DFT results

Compound  Symmetry  System  Functional  Remark  Calculated smallest direct gap [eV]
Mg3O4Zn  Cm  (010) surface, 8.2 Å thick  HISS  -  5.000
CsPb2F5  I4/mmm  (100) surface, 7.1 Å film  HSEsol  doubtful: the cell's symmetry or starting geometry may have kept it from a lower structure  3.365
CaLaAgTe3  P21/m  (110) surface, 7.7 Å film  DFT-HSE06  -  1.724
Ag2GeTe3  Cmc21  (010) surface, 3.8 Å thick  PBEsol+D3(BJ)  -  1.182
BaPdS2  -  slab cut parallel to the (110) plane, ~11 Å thick  DFT-HSE06  -  1.536
S5Sc4Se  C2/m  (010) surface, 7.4 Å thick  N12-SX  -  2.466
BrF2GeTl  P21/m  -  r2SCAN+rVV10  -  3.005
Pt2S3Se  C2/m  sheet, 2 layers  HSEsol  -  2.067